At the MS2 level, wurtzite zinc(II) selenide ((0001) biaxial strain, ε = -1.5%) shows a harmonic average of the effective mass of holes over crystal directions of 0.315 m_e, a ΔE vs. the undeformed cell of 4.576 meV per atom and an average in-plane normal stress (+ tensile, − compressive) of -2.070 GPa. Experimentally, unstrained ZnSe (zincblende, F-43m) has a hole mass of 0.6 m_e.
According to PBEsol, a sheet of C (-1% uniaxial strain in its plane, at right angles to a shortest lattice vector) (remark: without LO-TO splitting) has a maximum zone-center phonon frequency (no LO-TO splitting) of 1618 cm⁻¹.
According to PBE, cubic SrMoO3 (Pm-3m) has a B0 of 182 GPa.
At the PBE+D3(BJ) level, platinum(IV) oxide (P63mc) (-1% [1-100] uniaxial strain) shows an average Poisson strain of 0.333 %.